Relaxed structures from a DFT study of these cases:
- Sn in place of one Ni atom in the top plane of the ferromagnetic Ni(100) surface
- Sn in place of one Ni atom 1.7 Å below the ferromagnetic Ni(100) surface
- Sn in place of one Ni atom 3.4 Å below the ferromagnetic Ni(100) surface
- Sn in place of one Ni atom 5.2 Å below the ferromagnetic Ni(100) surface

They can include metastable forms, forms that only their symmetry keeps from distorting, and reference structures, such as a clean host or a free molecule. Many lattices were held, and may come from another functional. Learned potentials proposed many of the starting structures, and made any amorphous part.

A slab (62 Ni and 1 Sn atoms, net moment 36.3 μB), relaxed in rev-vdW-DF2 with the first 18 atoms held:
63
Lattice="7.4071 0 0 0 7.4071 0 0 0 24" pbc="T T F"
Ni 0 0 5.5
Ni 2.469 0 5.5
Ni 4.938 0 5.5
Ni 0 2.469 5.5
Ni 2.469 2.469 5.5
Ni 4.938 2.469 5.5
Ni 0 4.938 5.5
Ni 2.469 4.938 5.5
Ni 4.938 4.938 5.5
Ni 1.234 1.234 7.246
Ni 3.704 1.234 7.246
Ni 6.173 1.234 7.246
Ni 1.234 3.704 7.246
Ni 3.704 3.704 7.246
Ni 6.173 3.704 7.246
Ni 1.234 6.173 7.246
Ni 3.704 6.173 7.246
Ni 6.173 6.173 7.246
Ni 0 0 8.999
Ni 2.469 0 8.999
Ni 4.938 0 8.998
Ni 0 2.469 9
Ni 2.468 2.469 9
Ni 4.938 2.469 8.999
Ni 0 4.938 9
Ni 2.468 4.938 9
Ni 4.938 4.938 8.999
Ni 1.235 1.232 10.747
Ni 3.705 1.233 10.748
Ni 6.171 1.233 10.748
Ni 3.706 3.703 10.747
Ni 6.17 3.703 10.747
Ni 1.235 6.175 10.747
Ni 3.705 6.174 10.748
Ni 6.171 6.174 10.748
Ni 1.234 3.703 10.751
Ni 2.471 0 12.499
Ni 4.938 0 12.505
Ni 7.404 0 12.499
Ni 0 2.469 12.489
Ni 2.469 2.469 12.488
Ni 4.938 2.466 12.498
Ni 0 4.938 12.489
Ni 2.469 4.938 12.488
Ni 4.938 4.94 12.498
Ni 1.235 1.236 14.237
Ni 1.235 3.703 14.249
Ni 3.702 3.703 14.237
Ni 6.174 3.703 14.237
Ni 1.235 6.171 14.237
Ni 3.708 1.23 14.258
Ni 6.168 1.23 14.258
Ni 3.708 6.176 14.258
Ni 6.168 6.176 14.258
Ni 0.002 2.471 15.938
Ni 2.467 2.471 15.938
Ni 0.002 4.936 15.938
Ni 2.467 4.936 15.939
Ni 0.042 0 15.951
Ni 2.427 0 15.951
Ni 4.938 2.511 15.951
Ni 4.938 4.895 15.951
Sn 4.937 -0.001 16.496

A slab (62 Ni and 1 Sn atoms, net moment 35.6 μB), relaxed in rev-vdW-DF2 with the first 18 atoms held:
63
Lattice="7.4071 0 0 0 7.4071 0 0 0 24" pbc="T T F"
Ni 0 0 5.5
Ni 2.469 0 5.5
Ni 4.938 0 5.5
Ni 0 2.469 5.5
Ni 2.469 2.469 5.5
Ni 4.938 2.469 5.5
Ni 0 4.938 5.5
Ni 2.469 4.938 5.5
Ni 4.938 4.938 5.5
Ni 1.234 1.234 7.246
Ni 3.704 1.234 7.246
Ni 6.173 1.234 7.246
Ni 1.234 3.704 7.246
Ni 3.704 3.704 7.246
Ni 6.173 3.704 7.246
Ni 1.234 6.173 7.246
Ni 3.704 6.173 7.246
Ni 6.173 6.173 7.246
Ni 0 0 9.003
Ni 2.469 -0.001 8.996
Ni 4.938 0 9.003
Ni -0.001 2.469 8.996
Ni 2.469 2.469 8.99
Ni 4.938 2.469 8.996
Ni 0 4.938 9.003
Ni 2.469 4.938 8.996
Ni 4.938 4.938 9.003
Ni 1.243 1.243 10.742
Ni 3.695 1.243 10.742
Ni 6.172 1.24 10.747
Ni 1.243 3.695 10.742
Ni 3.695 3.695 10.742
Ni 6.172 3.697 10.747
Ni 1.24 6.172 10.747
Ni 3.698 6.172 10.747
Ni 6.172 6.172 10.752
Ni 0.028 0.028 12.472
Ni 2.469 0.002 12.507
Ni 4.91 0.028 12.472
Ni 0.002 2.469 12.507
Ni 2.469 2.469 12.52
Ni 4.936 2.469 12.507
Ni 0.028 4.91 12.472
Ni 2.469 4.936 12.507
Ni 4.91 4.91 12.472
Ni 1.231 1.231 14.287
Ni 3.706 1.231 14.287
Ni 6.172 1.282 14.301
Ni 1.232 3.706 14.287
Ni 3.706 3.706 14.288
Ni 6.173 3.655 14.301
Ni 1.282 6.172 14.301
Ni 3.655 6.173 14.301
Sn 6.172 6.172 14.348
Ni 2.468 0.008 16.004
Ni 0.008 2.468 16.004
Ni 2.468 2.468 15.98
Ni 4.93 2.468 16.004
Ni 2.468 4.93 16.004
Ni 0.066 0.066 16.105
Ni 4.87 0.067 16.105
Ni 0.067 4.87 16.105
Ni 4.87 4.87 16.105

A slab (62 Ni and 1 Sn atoms, net moment 35.8 μB), relaxed in rev-vdW-DF2 with the first 18 atoms held:
63
Lattice="7.4071 0 0 0 7.4071 0 0 0 24" pbc="T T F"
Ni 0 0 5.5
Ni 2.469 0 5.5
Ni 4.938 0 5.5
Ni 0 2.469 5.5
Ni 2.469 2.469 5.5
Ni 4.938 2.469 5.5
Ni 0 4.938 5.5
Ni 2.469 4.938 5.5
Ni 4.938 4.938 5.5
Ni 1.234 1.234 7.246
Ni 3.704 1.234 7.246
Ni 6.173 1.234 7.246
Ni 1.234 3.704 7.246
Ni 3.704 3.704 7.246
Ni 6.173 3.704 7.246
Ni 1.234 6.173 7.246
Ni 3.704 6.173 7.246
Ni 6.173 6.173 7.246
Ni 0 0 9.009
Ni 2.476 0 9.002
Ni 4.931 0 9.002
Ni 0 2.476 9.002
Ni 2.478 2.478 8.996
Ni 4.929 2.478 8.996
Ni 0 4.931 9.002
Ni 2.478 4.929 8.996
Ni 4.929 4.929 8.996
Ni 1.27 1.27 10.728
Ni 6.137 1.27 10.728
Ni 1.27 6.138 10.728
Ni 6.137 6.138 10.728
Ni 3.704 1.239 10.772
Ni 1.239 3.704 10.771
Ni 3.704 3.704 10.784
Ni 6.168 3.704 10.772
Ni 3.704 6.168 10.771
Sn 0 0 12.559
Ni 2.523 0 12.561
Ni 4.884 0 12.561
Ni 0 2.523 12.561
Ni 2.471 2.471 12.561
Ni 4.936 2.471 12.561
Ni 0 4.884 12.561
Ni 2.471 4.936 12.561
Ni 4.936 4.936 12.561
Ni 3.703 3.704 14.342
Ni 3.703 1.24 14.359
Ni 1.268 1.269 14.407
Ni 6.139 1.269 14.407
Ni 1.239 3.704 14.359
Ni 6.167 3.704 14.359
Ni 1.268 6.139 14.407
Ni 6.139 6.139 14.408
Ni 3.703 6.168 14.359
Ni 0 0 16.054
Ni 2.483 0 16.068
Ni 4.924 0 16.068
Ni 0 2.483 16.068
Ni 2.486 2.486 16.078
Ni 4.921 2.486 16.078
Ni 0 4.924 16.069
Ni 2.486 4.921 16.078
Ni 4.921 4.921 16.078

A slab (62 Ni and 1 Sn atoms, net moment 35.8 μB), relaxed in rev-vdW-DF2 with the first 18 atoms held:
63
Lattice="7.4071 0 0 0 7.4071 0 0 0 24" pbc="T T F"
Ni 0 0 5.5
Ni 2.469 0 5.5
Ni 4.938 0 5.5
Ni 0 2.469 5.5
Ni 2.469 2.469 5.5
Ni 4.938 2.469 5.5
Ni 0 4.938 5.5
Ni 2.469 4.938 5.5
Ni 4.938 4.938 5.5
Ni 1.234 1.234 7.246
Ni 3.704 1.234 7.246
Ni 6.173 1.234 7.246
Ni 1.234 3.704 7.246
Ni 3.704 3.704 7.246
Ni 6.173 3.704 7.246
Ni 1.234 6.173 7.246
Ni 3.704 6.173 7.246
Ni 6.173 6.173 7.246
Ni 2.502 0.033 8.98
Ni 4.938 0.003 9.017
Ni 7.374 0.033 8.98
Ni 2.472 2.469 9.017
Ni 4.938 2.469 9.025
Ni 7.404 2.469 9.017
Ni 2.502 4.905 8.98
Ni 4.938 4.935 9.017
Ni 7.374 4.905 8.98
Ni 3.706 1.237 10.805
Ni 6.17 1.237 10.805
Ni 1.235 1.287 10.809
Ni 1.235 3.65 10.81
Ni 3.706 3.701 10.805
Ni 6.17 3.701 10.805
Sn 1.235 6.172 10.817
Ni 3.757 6.173 10.81
Ni 6.12 6.172 10.809
Ni 2.508 0.039 12.641
Ni 4.938 0.007 12.596
Ni 7.369 0.038 12.641
Ni 2.476 2.469 12.596
Ni 4.938 2.469 12.583
Ni 7.4 2.469 12.596
Ni 2.508 4.899 12.641
Ni 4.938 4.931 12.596
Ni 7.368 4.899 12.641
Ni 1.235 1.245 14.373
Ni 3.715 1.246 14.387
Ni 6.161 1.246 14.386
Ni 1.235 3.693 14.373
Ni 3.715 3.692 14.387
Ni 6.161 3.692 14.387
Ni 1.235 6.173 14.358
Ni 3.714 6.172 14.373
Ni 6.162 6.172 14.373
Ni 0.003 2.469 16.076
Ni 2.466 2.469 16.076
Ni 4.938 2.469 16.092
Ni 0.002 4.94 16.054
Ni 2.467 4.94 16.054
Ni 4.938 4.941 16.076
Ni 0.002 7.405 16.054
Ni 2.467 7.405 16.054
Ni 4.938 7.404 16.076
